Relaxed structures from a DFT study of Si on Hf's site near the interface of amorphous HfO2 on amorphous SiO2

They can include metastable forms and reference structures, such as a clean host or a free molecule. Learned potentials proposed many of the starting structures, and made any amorphous part.

A periodic cell (Hf39O150Si36), relaxed in r2SCAN:
225
Lattice="11 0 0 0 11 0 0 0 24.3671" pbc="T T T"
O 7.086 3.69 0.005
Si 8.043 2.384 0.144
Hf 7.814 7.275 0.255
Si 3.576 0.071 0.544
O 1.213 3.271 0.517
Hf 4.299 7.331 0.818
O 7.104 1.271 0.928
O 1.154 8.637 0.938
O 9.345 2.805 1.064
Hf 10.584 4.588 1.101
O 2.022 0.187 1.276
O 6.155 7.476 1.397
O 8.905 8.709 1.374
O 8.68 5.837 1.53
O 3.906 9.562 1.475
Hf 0.076 10.543 1.495
Hf 7.427 10.239 1.583
O 4.2 1.005 1.798
O 9.176 0.177 1.989
Hf 2.39 2.222 2.025
O 0.659 5.845 2.226
O 3.344 6.71 2.434
O 4.187 3.409 2.576
O 0.296 1.347 2.758
Hf 5.737 2.028 2.813
O 7.47 3.026 2.977
Hf 1.478 7.664 2.987
O 5.924 10.909 2.977
Hf 9.323 1.922 3.095
O 0.073 9.228 3.058
O 9.843 4.131 3.209
Hf 7.916 5.002 3.252
O 7.48 9.142 3.323
O 1.556 3.478 3.38
Hf 9.267 8.291 3.365
Hf 3.765 10.42 3.35
Hf 3.996 5.153 3.699
O 5.988 5.444 3.712
O 2.694 1.065 3.843
O 2.756 8.798 4.14
O 8.215 0.614 4.313
Hf 0.424 4.997 4.3
O 10.875 7.103 4.29
O 8.325 6.692 4.37
O 2.184 5.998 4.607
O 5.49 1.77 4.734
Hf 6.658 10.12 4.875
Hf 1.23 1.964 4.954
O 10.087 2.297 5.097
O 4.654 10.167 5.125
O 3.878 3.899 5.319
O 9.26 9.115 5.284
O 7.701 4.434 5.482
O 6.145 8.18 5.458
O 0.345 0.152 5.626
O 4.473 6.315 5.551
Hf 6.551 6.22 5.74
O 1.28 3.851 5.802
Hf 9.247 0.325 6.017
O 10.226 5.321 5.99
Hf 4.114 8.38 6.079
Hf 9.834 7.317 6.157
Hf 4.484 2.245 6.376
O 2.461 1.636 6.597
Hf 9.175 3.606 6.558
Hf 2.743 5.163 6.57
O 7.339 10.655 6.689
O 8.428 1.827 7.098
O 8.09 6.827 7.065
O 0.474 8.041 7.086
Hf 0.856 10.082 7.193
O 2.807 9.721 7.262
O 3.144 7.031 7.422
O 4.928 0.555 7.495
O 5.961 2.89 7.625
O 9.839 10.326 7.722
O 5.087 8.73 7.827
O 3.449 3.686 7.928
O 0.024 3.039 7.989
O 1.261 5.496 8.024
O 5.863 5.771 8.018
Hf 6.815 0.98 8.202
O 8.837 4.259 8.439
Hf 1.85 2.242 8.491
O 0.93 0.447 8.666
Hf 1.666 7.408 8.774
Hf 7.822 6.033 8.931
Hf 4.052 10.341 8.902
Hf 5.135 4.004 9.25
Hf 10.834 4.617 9.234
O 9.811 6.481 9.273
Hf 4.912 7.365 9.291
O 3.363 1.265 9.473
O 8.45 1.117 9.623
O 3.194 8.494 9.608
O 0.429 8.934 9.563
O 6.109 10.428 9.555
Hf 10.114 10.78 9.701
O 6.94 7.588 9.784
O 3.838 5.772 9.902
O 5.981 2.189 10.067
O 6.906 4.615 10.169
O 1.407 3.522 10.253
O 1.1 6.274 10.494
Hf 7.977 2.881 10.599
O 9.065 9.259 10.629
O 9.848 3.675 10.878
Hf 10.422 7.673 10.897
O 4.005 3.622 11.003
Hf 7.056 9.338 10.979
O 10.85 0.889 11.104
O 3.91 10.563 11.241
O 5.124 8.308 11.257
Hf 4.218 1.642 11.381
Hf 2.609 5.054 11.433
Hf 0.295 2.595 11.877
O 9.001 6.626 11.907
Si 4.189 9.28 12.184
O 7.342 10.872 12.151
O 2.384 1.859 12.315
O 7.855 2.406 12.461
O 0.359 7.942 12.575
O 5.433 1.534 12.914
O 1.044 4.34 12.938
O 3.498 5.888 12.98
O 7.268 8.186 12.971
O 2.945 8.662 13.007
Si 6.998 1.152 13.068
Si 8.41 7.043 13.33
O 5.228 9.71 13.39
O 0.338 1.886 13.75
Si 1.866 1.397 13.82
O 1.998 10.826 13.976
Si 0.067 7.626 14.123
Si 6.169 8.638 14.145
O 9.662 4.149 14.249
O 7.725 5.846 14.164
O 9.462 7.803 14.312
Si 0.258 4.568 14.393
Si 4.328 6.009 14.356
O 5.367 7.275 14.404
Si 2.336 9.324 14.376
O 7.437 0.859 14.597
O 5.067 4.574 14.574
O 0.438 6.149 14.614
O 2.815 2.131 14.875
O 0.995 8.642 14.954
Si 8.414 4.735 15.136
O 7.043 9.336 15.311
O 3.427 9.279 15.566
O 7.224 3.775 15.716
O 3.462 6.256 15.719
O 0.748 3.886 15.768
Si 7.661 10.8 15.781
Si 5.604 3.87 15.943
O 4.956 2.409 16.256
O 9.213 10.843 16.283
Si 3.402 1.958 16.372
O 9.131 5.414 16.411
O 0.306 1.437 16.785
O 3.078 0.474 16.898
O 6.826 0.217 17.091
Si 0.906 2.944 17.068
Si 3.35 9.899 17.062
O 5.062 4.788 17.184
Si 4.168 6.157 17.187
O 2.506 2.901 17.342
Si 10.044 0.638 17.443
O 5.253 7.322 17.483
O 4.737 9.825 17.805
Si 8.898 5.68 17.984
O 2.338 9.01 17.957
O 9.161 1.789 18.196
O 7.56 6.492 18.19
O 3.023 6.398 18.305
Si 6.162 10.33 18.252
O 0.159 3.475 18.409
O 10.153 6.508 18.543
Si 6.398 7.47 18.625
O 6.991 8.979 18.584
O 10.503 10.625 18.626
O 8.692 4.291 18.773
Si 9.705 3.076 19.03
Si 2.55 7.794 19.029
O 5.99 0.225 19.565
O 1.182 7.517 19.781
Si 10.624 7.209 19.913
O 5.874 7.056 20.101
Si 9.958 10.205 20.106
O 3.6 8.264 20.17
O 9.85 8.603 20.17
O 8.49 10.81 20.344
O 9.749 2.82 20.642
Si 7.083 0.494 20.704
O 7.258 2.085 20.809
Si 4.674 7.497 21.112
O 10.355 6.226 21.169
O 10.932 10.788 21.259
Si 8.442 2.831 21.608
O 3.962 6.192 21.758
O 7.912 4.31 21.962
O 6.536 10.928 22.092
O 5.309 8.556 22.177
O 5.279 4.087 22.509
O 1.108 1.685 22.636
Si 0.541 0.141 22.709
O 2.65 3.954 22.696
Si 10.407 6.684 22.729
Si 3.946 4.966 22.84
O 0.735 7.601 22.873
O 8.641 2.036 23.031
Si 6.722 4.588 23.039
Si 5.756 9.874 22.997
O 1.744 10.069 23.053
O 9.126 7.526 23.154
O 6.707 6.128 23.421
Si 2.017 2.702 23.506
O 4.515 10.699 23.649
O 10.535 5.378 23.713
O 3.184 8.048 23.719
Si 1.687 8.565 23.729
O 10.562 10.956 23.976
O 6.816 9.412 24.165
O 3.143 1.808 24.275
O 4.044 5.531 24.347

A periodic cell (Hf39O150Si36, charge +2), relaxed in r2SCAN:
225
Lattice="11 0 0 0 11 0 0 0 24.3671" pbc="T T T"
O 7.006 3.612 0.192
Si 8.027 2.341 0.26
Hf 7.859 7.319 0.296
Si 3.779 0.286 0.381
O 1.231 3.298 0.397
Hf 4.508 6.95 0.557
O 1.025 8.536 0.902
O 7.076 1.231 1.032
Hf 10.58 4.542 1.127
O 9.338 2.754 1.169
O 6.131 8.037 1.238
Hf 10.678 10.193 1.296
O 4.347 1.426 1.425
O 8.969 8.73 1.396
O 3.153 10.213 1.406
Hf 7.245 10.142 1.549
O 8.633 5.881 1.578
O 0.81 0.934 1.886
O 9.053 0.131 2.009
Hf 2.515 2.461 1.957
O 0.675 5.804 2.187
O 3.514 6.709 2.277
O 4.214 3.535 2.658
Hf 5.71 2.04 2.832
Hf 1.47 7.623 2.915
O 5.651 10.832 2.852
O 7.405 3.076 3.04
O 0.085 9.183 3.043
O 0.143 1.129 3.174
Hf 9.172 1.909 3.177
O 1.39 3.405 3.242
O 9.82 4.135 3.241
Hf 7.944 5.038 3.363
O 7.468 9.241 3.379
Hf 3.608 10.42 3.383
Hf 9.256 8.361 3.504
O 2.719 1.179 3.692
Hf 4.08 5.308 3.742
O 6.053 5.637 3.685
O 2.736 8.757 4.036
O 8.1 0.649 4.347
Hf 0.427 4.995 4.292
O 10.889 7.076 4.274
O 2.218 5.995 4.506
O 8.357 6.758 4.455
O 5.491 1.636 4.746
Hf 6.513 10.236 4.895
Hf 1.225 1.931 4.981
O 10.057 2.266 5.11
O 4.511 10.201 5.173
O 3.963 3.932 5.317
O 9.361 9.138 5.353
O 7.7 4.491 5.51
O 6.123 8.265 5.489
O 4.489 6.361 5.575
O 1.339 3.848 5.717
O 0.362 0.172 5.752
Hf 6.577 6.307 5.823
O 10.246 5.29 5.992
Hf 9.228 0.293 6.057
Hf 9.881 7.273 6.207
Hf 4.114 8.418 6.17
Hf 4.501 2.264 6.391
O 2.49 1.655 6.587
Hf 9.17 3.591 6.617
Hf 2.779 5.155 6.58
O 7.293 10.661 6.679
O 8.413 1.817 7.112
O 8.118 6.885 7.111
O 0.511 8.014 7.092
O 2.78 9.737 7.322
Hf 0.815 10.056 7.327
O 3.146 7.023 7.426
O 4.913 0.576 7.529
O 5.974 2.909 7.629
O 9.782 10.353 7.776
O 0.019 3.072 7.937
O 3.464 3.697 7.921
O 5.085 8.743 7.875
O 1.288 5.468 8.009
O 5.9 5.812 8.012
Hf 6.792 0.999 8.243
Hf 1.845 2.252 8.509
O 8.825 4.269 8.474
O 0.883 0.5 8.731
Hf 1.686 7.381 8.792
Hf 7.844 6.074 8.983
Hf 4.046 10.356 8.96
Hf 10.846 4.622 9.246
O 9.858 6.503 9.223
Hf 5.139 4.019 9.27
Hf 4.912 7.373 9.352
O 3.348 1.278 9.493
O 0.448 8.948 9.514
O 8.449 1.167 9.638
O 3.192 8.487 9.632
O 6.095 10.452 9.577
O 6.941 7.619 9.803
Hf 10.061 10.845 9.763
O 3.836 5.773 9.906
O 5.982 2.217 10.063
O 1.4 3.497 10.248
O 6.889 4.663 10.188
O 1.101 6.25 10.489
Hf 7.979 2.941 10.605
O 9.072 9.271 10.641
O 9.864 3.688 10.882
Hf 10.445 7.701 10.882
O 4.001 3.635 11.015
Hf 7.056 9.356 11.008
O 10.821 0.877 11.197
O 5.107 8.328 11.28
O 3.889 10.573 11.271
Hf 4.191 1.658 11.416
Hf 2.601 5.054 11.472
O 9.016 6.609 11.823
Hf 0.289 2.598 11.926
O 7.374 10.932 12.095
Si 4.193 9.303 12.231
O 2.38 1.883 12.367
O 7.845 2.474 12.459
O 0.402 7.936 12.548
O 5.439 1.548 12.908
O 7.279 8.156 12.899
Si 7.012 1.191 13.034
O 1.046 4.348 12.963
O 3.479 5.922 12.992
O 2.984 8.7 13.111
Si 8.427 7.013 13.257
O 5.291 9.727 13.385
O 0.337 1.902 13.798
Si 1.871 1.435 13.889
O 7.708 5.826 14.074
Si 0.095 7.638 14.102
Si 6.214 8.613 14.107
O 2.056 10.871 14.068
O 9.478 7.772 14.233
O 9.659 4.179 14.258
Si 0.253 4.592 14.425
Si 4.309 6.042 14.375
O 5.381 7.28 14.389
O 7.49 0.862 14.53
Si 2.36 9.363 14.477
O 5.01 4.595 14.602
O 0.471 6.171 14.621
O 2.79 2.209 14.941
O 0.983 8.675 14.953
Si 8.376 4.753 15.105
O 7.159 9.275 15.225
O 7.189 3.796 15.696
O 3.463 6.34 15.743
O 3.412 9.31 15.711
Si 7.627 10.783 15.701
O 0.697 3.926 15.823
Si 5.578 3.925 15.976
O 9.112 10.894 16.339
Si 3.355 2.027 16.448
O 4.904 2.495 16.356
O 9.031 5.492 16.382
O 6.562 0.144 16.835
O 0.22 1.487 16.836
O 3.041 0.532 16.955
Si 0.833 2.987 17.129
O 5.1 4.906 17.201
Si 4.185 6.261 17.204
Si 3.304 9.967 17.198
O 2.43 2.943 17.421
Si 9.967 0.67 17.479
O 5.26 7.446 17.497
Si 8.841 5.712 17.963
O 2.281 9.071 18.083
O 4.611 9.941 18.105
Si 6.111 10.444 18.196
O 9.096 1.78 18.313
O 7.594 6.64 18.26
O 3.057 6.482 18.352
O 0.063 3.512 18.464
O 10.168 6.42 18.528
Si 6.394 7.589 18.649
O 6.946 9.118 18.632
O 10.425 10.572 18.58
O 8.57 4.312 18.724
Si 9.6 3.128 19.071
Si 2.512 7.829 19.113
O 6.262 0.579 19.302
O 1.127 7.511 19.822
Si 10.575 7.163 19.889
O 5.849 7.126 20.119
O 9.719 8.524 20.103
Si 9.936 10.122 20.055
O 3.516 8.226 20.345
O 8.591 10.892 20.497
Si 7.126 0.541 20.637
O 9.617 2.965 20.706
O 7.182 2.086 21.078
O 0.086 10.533 21.118
O 10.328 6.181 21.164
Si 4.645 7.415 21.163
O 6.296 10.652 21.683
Si 8.384 2.907 21.751
O 3.972 6.05 21.781
O 7.84 4.382 22.208
O 5.295 8.315 22.401
O 0.862 1.574 22.53
O 2.638 3.636 22.506
O 5.267 3.954 22.578
Si 0.518 10.955 22.591
Si 3.849 4.731 22.748
Si 10.422 6.59 22.722
O 0.763 7.506 22.884
Si 5.92 9.738 22.91
O 1.776 9.986 23.079
O 8.66 2.087 23.155
O 9.092 7.383 23.166
Si 6.611 4.525 23.264
Si 1.804 2.555 23.378
O 10.523 5.296 23.72
Si 1.693 8.486 23.761
O 4.831 10.621 23.771
O 10.454 10.691 23.772
O 6.397 6.029 23.877
O 7.185 9.504 23.913
O 3.192 7.971 23.965
O 2.711 1.422 24.188
O 3.773 5.195 24.29

A periodic cell (Hf39O150Si36, charge +2), relaxed in r2SCAN:
225
Lattice="11 0 0 0 11 0 0 0 24.3671" pbc="T T T"
O 7.031 3.508 0.046
Si 3.763 0.6 0.15
Si 8.109 2.309 0.165
Hf 7.639 7.28 0.224
O 1.7 2.999 0.358
Hf 4.089 7.049 0.634
O 1.509 9.057 0.647
O 7.272 1.188 1.055
O 9.411 2.793 1.066
O 4.451 1.669 1.17
Hf 10.32 4.755 1.164
O 5.835 7.725 1.177
O 2.498 0.301 1.252
O 8.583 5.762 1.536
O 8.742 8.528 1.465
Hf 0.262 10.694 1.528
O 2.583 8.649 1.56
Hf 7.454 10.16 1.591
O 9.319 0.015 2.038
Hf 2.542 2.393 2.081
O 0.611 5.82 2.243
O 3.364 6.459 2.422
O 0.395 1.361 2.73
O 5.545 10.802 2.708
Hf 5.775 1.993 2.755
O 4.303 3.437 2.776
O 0.225 9.079 2.794
O 7.468 3.04 2.982
Hf 9.328 1.901 3.085
Hf 1.596 7.474 3.144
O 9.835 4.114 3.259
Hf 3.595 10.305 3.322
O 1.597 3.491 3.418
Hf 7.915 4.985 3.439
Hf 9.324 8.387 3.422
O 7.486 9.31 3.423
O 2.793 1.048 3.782
Hf 4.086 5.178 3.843
O 6.041 5.593 3.752
O 8.147 0.683 4.247
O 10.887 7.105 4.334
O 2.798 8.682 4.256
Hf 0.405 4.963 4.359
O 8.359 6.805 4.393
O 5.575 1.577 4.718
O 2.184 5.979 4.652
Hf 6.483 10.327 4.867
Hf 1.271 1.942 4.981
O 10.116 2.256 5.06
O 4.469 10.234 5.081
O 9.432 9.187 5.293
O 3.901 3.865 5.397
O 7.734 4.508 5.509
O 6.074 8.306 5.457
O 0.387 0.144 5.623
O 4.497 6.322 5.631
O 1.278 3.824 5.828
Hf 6.57 6.371 5.807
Hf 9.241 0.297 5.984
O 10.227 5.324 6.023
Hf 9.861 7.326 6.19
Hf 4.079 8.412 6.157
Hf 4.521 2.183 6.361
O 2.486 1.628 6.595
Hf 9.21 3.579 6.632
O 7.317 10.664 6.622
Hf 2.744 5.141 6.661
O 8.418 1.812 7.067
O 8.101 6.922 7.106
O 0.482 8.043 7.118
Hf 0.838 10.083 7.238
O 2.794 9.742 7.309
O 3.098 7.041 7.427
O 4.939 0.522 7.505
O 5.955 2.874 7.611
O 9.812 10.386 7.719
O 5.078 8.724 7.883
O 10.988 3.057 7.978
O 3.438 3.673 7.973
O 5.885 5.805 8.031
O 1.256 5.483 8.053
Hf 6.814 0.99 8.238
Hf 1.842 2.251 8.525
O 8.813 4.278 8.45
O 0.905 0.473 8.682
Hf 1.657 7.41 8.826
Hf 7.815 6.062 8.974
Hf 4.056 10.338 8.961
Hf 5.13 4.005 9.268
Hf 10.818 4.623 9.274
O 9.814 6.486 9.291
Hf 4.912 7.367 9.362
O 3.353 1.265 9.474
O 8.445 1.152 9.625
O 3.183 8.491 9.641
O 0.412 8.95 9.561
O 6.117 10.441 9.579
Hf 10.089 10.808 9.725
O 6.938 7.602 9.832
O 3.826 5.771 9.911
O 5.977 2.198 10.05
O 6.891 4.635 10.188
O 1.383 3.503 10.258
O 1.086 6.266 10.522
Hf 7.953 2.902 10.635
O 9.053 9.284 10.65
O 9.828 3.686 10.893
Hf 10.4 7.692 10.928
O 3.993 3.627 11.008
Hf 7.052 9.357 11.039
O 10.828 0.895 11.127
O 3.89 10.566 11.248
O 5.111 8.323 11.287
Hf 4.167 1.651 11.41
Hf 2.593 5.053 11.479
Hf 0.264 2.599 11.918
O 8.966 6.659 11.918
Si 4.169 9.292 12.215
O 7.336 10.921 12.159
O 2.352 1.871 12.338
O 7.819 2.45 12.492
O 0.346 7.942 12.593
O 5.398 1.558 12.91
O 1.038 4.342 12.953
O 3.483 5.897 13.004
O 7.259 8.221 13.01
O 2.93 8.671 13.036
Si 6.964 1.188 13.086
Si 8.39 7.059 13.358
O 5.217 9.741 13.4
O 0.312 1.884 13.778
Si 1.843 1.406 13.855
O 1.991 10.837 13.989
Si 0.057 7.628 14.147
O 9.647 4.167 14.233
O 7.707 5.86 14.187
Si 6.143 8.667 14.178
O 9.453 7.803 14.334
Si 0.241 4.573 14.414
Si 4.312 6.029 14.388
O 5.342 7.302 14.41
Si 2.314 9.335 14.404
O 7.368 0.9 14.614
O 5.054 4.599 14.604
O 0.443 6.152 14.629
O 2.792 2.153 14.898
O 0.972 8.656 14.973
Si 8.405 4.739 15.147
O 6.995 9.377 15.35
O 3.395 9.29 15.601
O 7.213 3.792 15.739
O 0.708 3.868 15.783
O 3.455 6.283 15.754
Si 7.596 10.852 15.804
Si 5.593 3.897 15.974
O 4.928 2.445 16.285
O 9.15 10.903 16.277
Si 3.378 1.99 16.399
O 9.161 5.39 16.417
O 3.062 0.502 16.919
O 0.263 1.432 16.861
O 6.761 0.299 17.106
Si 0.867 2.947 17.101
Si 3.321 9.929 17.089
O 5.064 4.82 17.219
Si 4.182 6.196 17.214
O 2.467 2.918 17.37
Si 9.95 0.675 17.466
O 5.292 7.349 17.471
O 4.713 9.827 17.818
Si 8.944 5.717 17.979
O 2.32 9.061 18.021
O 7.663 6.627 18.138
O 9.082 1.848 18.207
Si 6.113 10.397 18.261
O 0.113 3.504 18.428
O 3.053 6.464 18.35
O 10.241 6.489 18.541
Si 6.457 7.545 18.579
O 6.994 9.073 18.567
O 10.279 10.618 18.655
O 8.668 4.367 18.822
Si 9.655 3.12 19.04
Si 2.564 7.846 19.081
O 5.886 0.28 19.581
Si 10.644 7.215 19.915
O 1.198 7.59 19.866
O 5.961 7.116 20.066
Si 9.751 10.158 20.116
O 3.634 8.283 20.235
O 9.77 8.551 20.175
O 8.273 10.68 20.492
O 9.707 2.816 20.648
Si 6.919 0.495 20.779
O 7.214 2.066 20.907
Si 4.754 7.476 21.08
O 10.397 6.228 21.184
O 10.698 10.791 21.26
Si 8.446 2.785 21.65
O 4.091 6.109 21.651
O 7.941 4.259 22.096
O 6.218 0.008 22.156
O 5.393 8.45 22.25
O 2.64 3.882 22.348
O 0.949 1.747 22.445
O 5.29 3.933 22.456
Si 0.535 0.174 22.551
Si 3.942 4.828 22.633
O 1.816 10.12 22.611
Si 10.339 6.688 22.729
O 0.513 7.809 22.939
O 8.687 1.943 23.059
Si 6.677 4.442 23.104
O 8.949 7.356 23.14
Si 5.812 9.77 23.071
Si 2.117 2.593 23.17
O 3.318 1.48 23.266
Si 1.776 8.681 23.337
O 3.139 7.908 23.473
O 6.534 5.941 23.619
O 10.603 5.433 23.747
O 10.832 10.938 24
O 7.075 9.409 24.056
O 4.633 10.309 24.114
O 3.861 5.29 24.189

A periodic cell (Hf39O150Si36, charge +2), relaxed in r2SCAN:
225
Lattice="11 0 0 0 11 0 0 0 24.3671" pbc="T T T"
Si 3.873 0.562 0.064
O 6.878 3.485 0.1
Si 7.984 2.28 0.192
Hf 7.849 7.318 0.19
O 1.724 2.941 0.292
Hf 4.493 6.915 0.58
O 2.279 0.198 0.68
O 0.954 8.493 0.854
O 7.122 1.132 1.014
O 9.292 2.762 1.084
Hf 10.313 4.671 1.153
O 6.109 8.021 1.219
O 4.217 1.338 1.441
O 8.616 5.737 1.495
O 8.827 8.548 1.45
Hf 7.291 10.04 1.544
Hf 0.098 10.494 1.455
O 2.377 10.316 1.851
O 9.196 -0.001 2.032
Hf 2.347 2.324 2.083
O 0.616 5.8 2.177
O 3.48 6.623 2.276
O 0.39 1.305 2.512
O 4.233 3.452 2.675
Hf 5.723 2.02 2.79
O 5.637 10.8 2.839
Hf 1.476 7.622 2.859
O 7.461 2.981 3.002
O 0.107 9.189 3.028
Hf 9.322 1.825 3.061
O 9.837 4.094 3.241
O 1.503 3.477 3.384
Hf 7.925 4.943 3.421
O 7.463 9.253 3.408
Hf 9.274 8.385 3.456
Hf 3.691 10.464 3.501
Hf 4.05 5.226 3.738
O 6.037 5.565 3.678
O 2.738 1.159 3.873
O 2.814 8.743 3.975
O 8.169 0.638 4.308
Hf 0.43 5.028 4.296
O 10.905 7.108 4.262
O 8.357 6.753 4.387
O 2.224 5.995 4.535
O 5.516 1.612 4.719
Hf 6.548 10.265 4.903
O 10.125 2.233 5.042
Hf 1.263 1.982 5.065
O 3.925 3.897 5.335
O 9.361 9.158 5.347
O 4.529 10.218 5.263
O 7.728 4.474 5.483
O 6.126 8.27 5.479
O 4.506 6.331 5.581
O 0.398 0.159 5.696
O 1.301 3.884 5.8
Hf 6.585 6.326 5.787
Hf 9.261 0.298 6.02
O 10.236 5.323 5.972
Hf 9.883 7.312 6.18
Hf 4.126 8.391 6.185
Hf 4.52 2.251 6.389
O 2.493 1.671 6.646
Hf 9.232 3.584 6.604
Hf 2.773 5.16 6.599
O 7.322 10.676 6.678
O 8.442 1.828 7.079
O 8.121 6.89 7.083
O 0.503 8.033 7.106
O 2.795 9.728 7.33
Hf 0.838 10.073 7.301
O 3.142 7.03 7.435
O 4.934 0.583 7.542
O 5.985 2.912 7.616
O 9.813 10.38 7.762
O 3.47 3.705 7.943
O 5.101 8.737 7.881
O 0.017 3.068 7.951
O 1.28 5.492 8.029
O 5.897 5.819 8.024
Hf 6.824 1.009 8.24
O 8.843 4.301 8.42
Hf 1.854 2.266 8.56
O 0.91 0.497 8.723
Hf 1.687 7.408 8.811
Hf 7.837 6.078 8.96
Hf 4.069 10.362 8.965
Hf 10.838 4.644 9.246
Hf 5.144 4.028 9.27
O 9.84 6.509 9.265
Hf 4.929 7.379 9.369
O 3.363 1.286 9.499
O 0.443 8.959 9.542
O 8.456 1.175 9.635
O 3.208 8.498 9.643
O 6.125 10.454 9.577
O 6.959 7.624 9.816
Hf 10.089 10.843 9.752
O 3.845 5.786 9.92
O 5.985 2.224 10.064
O 6.912 4.657 10.178
O 1.389 3.526 10.264
O 1.103 6.273 10.502
Hf 7.965 2.926 10.635
O 9.081 9.3 10.663
O 9.838 3.715 10.877
Hf 10.427 7.704 10.908
O 3.999 3.647 11.013
Hf 7.071 9.369 11.027
O 10.827 0.924 11.162
O 5.13 8.341 11.29
O 3.909 10.587 11.254
Hf 4.18 1.675 11.426
Hf 2.602 5.073 11.479
Hf 0.263 2.637 11.931
O 8.976 6.666 11.87
O 7.345 10.943 12.137
Si 4.19 9.313 12.218
O 2.358 1.9 12.348
O 7.838 2.472 12.492
O 0.377 7.901 12.58
O 5.419 1.578 12.923
O 1.043 4.365 12.978
O 3.485 5.934 12.997
O 7.272 8.226 12.98
O 2.944 8.705 13.037
Si 6.985 1.203 13.076
Si 8.4 7.056 13.312
O 5.241 9.754 13.404
O 0.313 1.914 13.79
Si 1.845 1.439 13.864
O 2.004 10.87 14.005
O 7.696 5.854 14.119
Si 0.073 7.623 14.138
O 9.648 4.187 14.243
Si 6.171 8.67 14.162
O 9.464 7.789 14.295
Si 0.243 4.586 14.443
Si 4.311 6.057 14.382
O 5.361 7.313 14.405
Si 2.323 9.363 14.406
O 7.418 0.898 14.591
O 5.032 4.617 14.599
O 0.456 6.163 14.67
O 2.78 2.2 14.91
O 0.972 8.679 14.949
Si 8.38 4.76 15.118
O 7.047 9.363 15.323
O 3.401 9.314 15.607
O 7.194 3.808 15.715
O 3.451 6.325 15.743
O 0.673 3.881 15.826
Si 7.62 10.847 15.781
Si 5.578 3.923 15.97
O 4.916 2.476 16.299
O 9.152 10.92 16.307
Si 3.365 2.024 16.41
O 9.081 5.464 16.389
O 3.056 0.53 16.91
O 0.255 1.442 16.901
O 6.723 0.281 17.039
Si 0.852 2.959 17.142
Si 3.307 9.959 17.093
O 5.054 4.859 17.21
Si 4.172 6.237 17.205
O 2.456 2.939 17.394
Si 9.961 0.658 17.511
O 5.288 7.385 17.463
O 4.674 9.859 17.876
Si 8.898 5.721 17.965
O 2.277 9.096 17.995
O 7.631 6.629 18.229
Si 6.102 10.424 18.238
O 9.108 1.801 18.319
O 3.043 6.509 18.34
O 0.104 3.505 18.48
O 10.211 6.472 18.508
Si 6.422 7.568 18.604
O 6.964 9.097 18.598
O 10.304 10.545 18.64
O 8.633 4.34 18.761
Si 9.64 3.132 19.088
Si 2.512 7.886 19.059
O 5.962 0.388 19.505
O 1.141 7.611 19.82
Si 10.604 7.182 19.895
O 5.876 7.136 20.08
Si 9.782 10.108 20.113
O 3.569 8.343 20.222
O 9.695 8.496 20.182
O 8.35 10.759 20.49
Si 6.976 0.559 20.724
O 9.657 2.947 20.719
O 7.194 2.14 20.917
O 10.404 6.123 21.115
Si 4.656 7.511 21.069
O 10.817 10.655 21.217
Si 8.38 2.889 21.707
O 3.933 6.192 21.685
O 6.22 10.97 22.03
O 7.853 4.353 22.214
O 2.594 3.816 22.266
O 5.301 8.427 22.29
O 5.245 4.061 22.412
O 1.13 1.461 22.498
Si 3.825 4.845 22.596
Si 0.52 10.938 22.619
Si 10.531 6.402 22.7
O 0.93 7.202 22.928
O 1.651 9.762 22.87
Si 5.929 9.744 22.991
O 8.584 1.999 23.081
Si 2.174 2.509 23.129
Si 6.571 4.496 23.208
O 9.241 7.234 23.207
O 3.553 1.587 23.268
O 10.57 5.066 23.641
Si 1.669 8.377 23.741
O 6.395 5.986 23.868
O 7.263 9.378 23.856
O 10.598 10.848 23.941
O 3.219 8.062 24.079
O 4.873 10.361 24.134
O 3.756 5.255 24.152
